Pd3B in Imm2 by DFT (r2SCAN) => nearest neighbours (Pd–B) 2.13 Å
Ca2Cu3AuAl4 in P-4m2 by DFT (r2SCAN) => nearest neighbours (Cu–Al) 2.45 Å, nearest neighbours (Au–Al) 2.53 Å, nearest neighbours (Ca–Cu) 3.19 Å
PuNpLa2N6 in P21/c, monoclinic by DFT (r2SCAN) => nearest neighbours (Pu–N) 1.93 Å, nearest neighbours (Np–N) 2.05 Å, nearest neighbours (La–N) 2.46 Å
AuRhRu2La6 in R3, rhombohedral by DFT (r2SCAN) => nearest neighbours (La–Rh) 2.84 Å, nearest neighbours (La–Ru) 2.86 Å, nearest neighbours (La–Au) 3.04 Å
Sn2InMg5 in Immm, orthorhombic by DFT (r2SCAN) => nearest neighbours (Mg–Sn) 2.90 Å, nearest neighbours (Mg–In) 3.25 Å
SnScCuSe3 in P21/m, monoclinic by DFT (r2SCAN) => nearest neighbours (Cu–Se) 2.41 Å, nearest neighbours (Sc–Se) 2.74 Å, nearest neighbours (Sn–Se) 2.81 Å
NaNd(SO4)2·H2O in P3121 by DFT (r2SCAN) => nearest neighbours (H–O) 0.97 Å, nearest neighbours (S–O) 1.47 Å, nearest neighbours (Na–O) 2.44 Å, nearest neighbours (Nd–O) 2.46 Å
Co2TaTi3 in P4/mmm, tetragonal by DFT (r2SCAN) => nearest neighbours (Ti–Co) 2.59 Å, nearest neighbours (Ti–Ta) 2.88 Å
HgCu2NaF8 in I422, tetragonal by DFT (r2SCAN) => nearest neighbours (Cu–F) 1.82 Å, nearest neighbours (Hg–F) 2.37 Å, nearest neighbours (Na–F) 2.38 Å
SnZn5Ti2 in Pbam, orthorhombic by DFT (r2SCAN) => nearest neighbours (Zn–Zn) 2.67 Å, nearest neighbours (Ti–Zn) 2.72 Å, nearest neighbours (Ti–Sn) 2.78 Å
C16H20Br6N6O2Re in P-1, triclinic by r²SCAN+rVV10 => nearest neighbours (N–H) 1.04 Å, nearest neighbours (C–H) 1.08 Å, nearest neighbours (N–N) 1.31 Å, nearest neighbours (C–N) 1.36 Å, nearest neighbours (C–O) 1.38 Å, nearest neighbours (H–Br) 2.23 Å
InAgCuZr in F-43m, cubic by DFT (r2SCAN) => nearest neighbours (Ag–In) 2.85 Å, nearest neighbours (Cu–In) 2.85 Å, nearest neighbours (Zr–Cu) 2.85 Å
Cu15Zn4Si in P4/mmm by DFT (r2SCAN) => nearest neighbours (Cu–Cu) 2.51 Å, nearest neighbours (Cu–Si) 2.51 Å, nearest neighbours (Cu–Zn) 2.56 Å
Ir3Rh3Cr2 in P-6m2, hexagonal by DFT (r2SCAN) => nearest neighbours (Cr–Ir) 2.65 Å, nearest neighbours (Cr–Rh) 2.66 Å
Al4Ba in I4/mmm, tetragonal by DFT (r2SCAN) => nearest neighbours (Al–Al) 2.56 Å, nearest neighbours (Ba–Al) 3.29 Å
In2LaCsBr6 in R3, rhombohedral by r²SCAN+rVV10 => nearest neighbours (La–Br) 2.93 Å, nearest neighbours (In–Br) 3.10 Å, nearest neighbours (Cs–Br) 3.47 Å
Fe3Co5Li8O16 in P2/m, monoclinic by r²SCAN+U => nearest neighbours (Co–O) 1.91 Å, nearest neighbours (Fe–O) 2.01 Å, nearest neighbours (Li–O) 2.05 Å
Au3Er3Sb4 in I-43d, cubic by DFT (r2SCAN) => nearest neighbours (Au–Sb) 2.77 Å, nearest neighbours (Er–Au) 3.01 Å
CeHo2TmN4 in P2/m by DFT (r2SCAN) => nearest neighbours (Ho–N) 2.43 Å, nearest neighbours (Tm–N) 2.43 Å, nearest neighbours (Ce–N) 2.45 Å
VAgAu2 in P4/mmm by DFT (r2SCAN) => nearest neighbours (V–Au) 2.78 Å, nearest neighbours (Ag–Ag) 2.90 Å
Y3Rh4Si4 in Immm by DFT (r2SCAN) => nearest neighbours (Si–Si) 2.35 Å, nearest neighbours (Rh–Si) 2.37 Å, nearest neighbours (Y–Si) 3.06 Å
NiTlCs2OF5 in I4mm, tetragonal by r²SCAN+U => nearest neighbours (Tl–O) 1.97 Å, nearest neighbours (Ni–O) 1.99 Å, nearest neighbours (Ni–F) 2.01 Å, nearest neighbours (Tl–F) 2.06 Å, nearest neighbours (Cs–O) 3.11 Å
EuRbAsS3 in P21/c, monoclinic by r²SCAN+rVV10 => nearest neighbours (As–S) 2.24 Å, nearest neighbours (Eu–S) 2.92 Å, nearest neighbours (Rb–S) 3.30 Å
SnAg2Se2 in R-3m, rhombohedral by DFT (r2SCAN) => nearest neighbours (Ag–Se) 2.72 Å, nearest neighbours (Sn–Se) 3.00 Å
Ni14VNb in P4/mmm, tetragonal by DFT (r2SCAN) => nearest neighbours (Ni–Ni) 2.45 Å, nearest neighbours (V–Ni) 2.49 Å, nearest neighbours (Nb–Ni) 2.51 Å
Fe5SrBa4O15 in P4/mmm, tetragonal by r²SCAN+U => nearest neighbours (Fe–O) 1.90 Å, nearest neighbours (Sr–O) 2.70 Å, nearest neighbours (Ba–O) 2.79 Å
LaIrSn2 in Cmcm by DFT (r2SCAN) => nearest neighbours (Ir–Sn) 2.76 Å, nearest neighbours (La–Ir) 3.09 Å
PdLiCl4 in P21/c, monoclinic by r²SCAN+rVV10 => nearest neighbours (Pd–Cl) 2.33 Å, nearest neighbours (Li–Cl) 2.50 Å
MgBiF5 in P21/c, monoclinic by DFT (r2SCAN) => nearest neighbours (Mg–F) 1.92 Å, nearest neighbours (Bi–F) 2.16 Å
AuIrSr4 in P4/mmm, tetragonal by DFT (r2SCAN) => nearest neighbours (Sr–Ir) 3.15 Å, nearest neighbours (Sr–Au) 3.27 Å
MgHgTe2 in P3m1 by r²SCAN+rVV10 => nearest neighbours (Mg–Te) 2.78 Å, nearest neighbours (Hg–Te) 2.83 Å
CdEr2Ge2 in P4/mbm, tetragonal by DFT (r2SCAN) => nearest neighbours (Ge–Ge) 2.49 Å, nearest neighbours (Cd–Ge) 2.87 Å, nearest neighbours (Er–Ge) 2.91 Å